{"compound": "ZrTiSe2S2", "space_group": "P2/m", "method": "LDA", "density of states within about 0.4 eV of the Fermi energy [states/eV per atom]": 0.239}